First-principles data

When Sn2Si3C4Ge [No. 8] is calculated with SevenNet-l3i5 (machine-learned potential), the lowest zone-center optical phonon frequency (negative if imaginary) is 63.89 cm⁻¹.